Calculated properties

copper (Fm-3m), Ag_Cu–S_Cu defect pair, supercell of 108 sites, pair distance 3.59 Å, ideal sites 3.57 Å apart, 4 shared host neighbours / r2SCAN (remark: this method missed its lab check on indium's pairs in Cu and Ag) / binding energy (positive if they attract) 0.025 eV
molybdenum (Im-3m), interstitial N paired with W substituting for Mo, supercell of 108 sites, pair distance 3.55 Å, 2 shared host neighbours, N with 6 neighbouring Mo / r2SCAN (remark: not checked against measurements) / binding energy (positive if they attract) -0.012 eV